a-InGaZnO4 cooled at a rate of 3 × 10¹² K/s, O atom (bonded to 2 Ga and 1 Zn; 3.91 Å from the defect) at interstitial H (charge -1; as a hydroxyl; nearest metals Zn at 2.5 Å, In at 2.5 Å, Zn at 2.5 Å, In at 2.6 Å and Zn at 2.6 Å)
functional: HSE06 on r²SCAN geometries
remark: such values missed their lab check; a learned potential made the glass; it may ionize in a larger cell; metals trap two of the electrons, and in HSE06 such forms are almost never as stable as charge +1; includes a lasting rearrangement of the glass; the sign means little, as η is near 1
¹⁷O quadrupolar coupling constant C_Q: 5.09 MHz

the reaction Co(iPr-amd)2* → Co(CH3CH(CH3)NC(CH3)NC(CH3)CH3)(iPr-amd)* + H* on Co/Si-terminated CoSi(100) precovered with 14.1 Si per nm², 1.56 nm² cell, iPr-amd: N,N'-diisopropylacetamidinate
functional: rev-vdW-DF2
remark: the surface itself rearranges; DFT didn't follow the whole path
C–H distance in the transition state, breaking bond: 1.74 angstrom
magnitude of the TS imaginary frequency with the slab atoms held fixed: 552 cm⁻¹
net adsorbate charge at the transition state from Bader analysis: -0.60 e
ZPE difference between transition state and initial state: -0.16 eV

reaction of the SiGe model cluster SiH(GeH3)(OH)-GeH3 with HF2⁻ and NH4⁺ in water that breaks the Si–Ge bond, microsolvated by 3 additional H2O, c(preassociated etchant) = 1 mol/L, associative path
functional: LC-ωPBE-D3(BJ)/SMD//B3LYP-D4
remark: this method missed its lab check; ωB97M-V's barriers for Ge and SiGe are far above those from measured etch rates
Gibbs energy of activation at 25 °C taken as the largest increase from the reactants or any preceding minimum: 74.0 kJ/mol
log10 of the reaction rate per bond in 1/s from the Eyring equation at 25 °C with the preassociated etchant complex at 1 M: -0.2

zircon (ZrSiO4), vacancy on the O sublattice, net magnetization 1 μB (q = +1), 0 μB (q = 0)
functional: HSE06 + one-dimensional multiphonon theory
remark: one charge is never the lowest (negative U); other routes probably dominate; such values missed their lab check badly, and real capture can be far faster
σp (direct multiphonon, 150 K, q = 0): 1.4e-24 cm²
σp (direct multiphonon, 450 K, q = 0): 3e-23 cm²
nonradiative hole capture coefficient at 300 K, direct multiphonon emission, for a centre initially in charge state 0: 3.6e-17 cm³/s
Ea of the hole-capture cross-section σp(T) around 300 K (initial charge state q = 0): 0.09 eV